First-principles data

GGA-PBEsol run on In5Ga2Sb3As4 (space group R3m) (remark: without LO-TO splitting) finished: highest phonon wavenumber at q = 0 (without LO–TO splitting) = 240 cm⁻¹
HSEsol run on PdCu4In (space group Cmmm) finished: mean atomic volume = 14 Å^3/atom
rVV10 run on HgGaBr4 (space group P-1), on the lattice of HgGaCl4 finished: min. optical phonon freq. at Γ (imag. as negative) = 25.23 cm⁻¹
AM05 run on Be4Te3O (space group P-43m) (remark: without LO-TO splitting) finished: highest phonon wavenumber at q = 0 (without LO–TO splitting) = 553 cm⁻¹